Calculated properties

Compound, Case, Theory, Remark, Result
scandium replacing one silicon atom 0.5 Å beneath the C54-phase TiSi2(131) surface terminated by silicon and titanium, "a < b < c setting, Sc relaxes off-site", r²SCAN+rVV10 on rescaled rev-vdW-DF2 geometries, the same calculation in rev-vdW-DF2 missed its lab check on pure metals; a host atom moved far off its site, "ΔE_sub (Sc from Sc(s), Si to Si(s)) -0.40 eV; segregation energy relative to the equivalent site 4.6 Å below the surface (negative if this site is favored) -1.46 eV"
NiSi(010) slab with one Ir atom substituted at the Ni site 1.6 Å below its Ni/Si-terminated surface, axis convention b < a < c, BEEF-vdW on rescaled rev-vdW-DF2 geometries, the same calculation in rev-vdW-DF2 missed its lab check on pure metals, "Ir-for-Ni substitutional energy E_subst (reference states: pure solid Ir, pure ferromagnetic solid Ni) -0.37 eV; segregation energy relative to the equivalent site 5.0 Å below the surface (negative if this site is favored) -0.02 eV"
Ti5Si3(0001) slab with one Sn atom substituted at the Ti site 3.8 Å below its Si/Ti-terminated surface, -, rev-vdW-DF2, this method missed its lab check on pure metals, formation energy of substitutional Sn on the Ti site (relative to bulk solid α-Sn and Ti) 2.72 eV
TiSi(210) slab with one I atom substituted at the Ti site 5.1 Å below its Si/Ti-terminated surface, axes labelled so that b < c < a, RPBE on rescaled rev-vdW-DF2 geometries, the same calculation in rev-vdW-DF2 missed its lab check on pure metals, "energy to replace one titanium atom with iodine, referred to gaseous HI less half a molecule of H2 and to solid titanium 6.74 eV"
Hf substituting for one Si atom at a depth of 2.3 Å in Mo/Si-terminated tetragonal MoSi2(110), -, r²SCAN+rVV10 on rescaled rev-vdW-DF2 geometries, the same calculation in rev-vdW-DF2 missed its lab check on pure metals, "ΔE_sub (Hf from Hf(s), Si to Si(s)) 1.46 eV; segregation energy relative to the equivalent site 4.5 Å below the surface (negative if this site is favored) -0.16 eV"
Ir_Ni defect 1.4 Å beneath the Al-terminated (100) surface of NiAl, -, RPBE on rescaled rev-vdW-DF2 geometries, the same calculation in rev-vdW-DF2 missed its lab check on pure metals; the clean slab may be magnetic, "Ir-for-Ni substitutional energy E_subst (reference states: pure solid Ir, pure ferromagnetic solid Ni) -0.62 eV"